Computed values

Formula & Space group & measured & Theory & Result \\
\hline
Ba1 Cl6 Re1 & R$\bar{3}$, No. 148 & - & DFT-HSE06 & calculated least direct gap 2.99 eV \\
Al1 Ca1 Nb1 O5 & C2/c, No. 15 & - & DFT-HSE06 & calculated least direct gap 4.86 eV; calculated band gap with spin-orbit coupling 4.78 eV \\
Cs1 F5 Zr1 & P4/mmm, No. 123 & - & DFT-HSE06 & calculated least direct gap 8.23 eV; calculated band gap with spin-orbit coupling 8.20 eV \\
beta-Co2As2O7 & C2/m & - & GW (G0W0@r2SCAN) & calculated least direct gap 3.41 eV; calculated band gap with spin-orbit coupling 3.41 eV; quasiparticle weight at valence top 0.69; quasiparticle weight at conduction bottom 0.81 \\
Cs6 Ni1 S8 Si2 & P$\bar{1}$, No. 2 & - & DFT-HSE06 & calculated least direct gap 3.09 eV; calculated band gap with spin-orbit coupling 3.08 eV \\
Cd1 F5 K2 Tl1 & Immm, No. 71 & - & DFT-HSE06 & calculated least direct gap 6.16 eV; calculated band gap with spin-orbit coupling 5.76 eV; calculated least direct gap with spin-orbit coupling 5.88 eV \\
K1 Rb2 Te4 U1 & P2/m, No. 10 & - & DFT-HSE06 & calculated least direct gap 1.02 eV \\
zinc-blende GaP & F-43m & smallest direct gap 2.78 eV (298 K, at zone centre), band gap 2.26 eV (zinc blende, indirect) & GW (G0W0@r2SCAN) & calculated least direct gap 2.89 eV; quasiparticle weight at valence top 0.78; quasiparticle weight at conduction bottom 0.80; calculated band gap with spin-orbit coupling 2.39 eV; calculated least direct gap with spin-orbit coupling 2.87 eV \\
Bi1 Fe1 O5 Sr2 & Cmc2$_{1}$, No. 36 & - & DFT-HSE06 & calculated least direct gap 3.48 eV; calculated band gap with spin-orbit coupling 3.34 eV \\
Br6 K1 Ni1 Rb2 & P2$_{1}$/c, No. 14 & - & r2SCAN+U+rVV10 & calculated least direct gap 0.66 eV \\
NaCeTeSe & R3m & - & DFT-HSE06 & calculated least direct gap 2.40 eV \\
B9 Ca1 N1 & R$\bar{3}$m, No. 166 & - & DFT-HSE06 & calculated least direct gap 1.45 eV; calculated band gap with spin-orbit coupling 1.45 eV \\
O12 Sc6 Se1 & R$\bar{3}$, No. 148 & - & DFT-HSE06 & calculated least direct gap 4.55 eV; calculated band gap with spin-orbit coupling 4.55 eV \\
Cl5 K2 U1 & Pnma, No. 62 & - & DFT-HSE06 & calculated least direct gap 3.22 eV \\
Cr1 In2 O8 Te1 & Cmmm, No. 65 & - & DFT-HSE06 & calculated least direct gap 2.47 eV; calculated band gap with spin-orbit coupling 2.46 eV \\
Na3 Pa1 Pb2 Te6 & C2/m, No. 12 & - & r2SCAN+rVV10 & calculated least direct gap 1.14 eV; calculated band gap with spin-orbit coupling 0.94 eV \\